First-principles data

the transition state in the aqueous oxidation of the Ge-H bond of Ge(GeH3)3-H (a cluster model of germanium) by H2O2 with HCl (3 further explicit waters, etchant at 1 mol/L, its parts already together, one-step oxidation; at this point: Ge-O forms, H-O forms, Ge-H breaks and O-O breaks) was studied in B3LYP-D4/C-PCM, where its Ge-H distance (bond to the leaving group) equals 1.619 Å, its magnitude of the imaginary frequency equals 799 cm-1, its Ge-O distance (forming bond) equals 2.963 Å and its angle between the forming bond and the bond to the leaving group equals 18 degrees.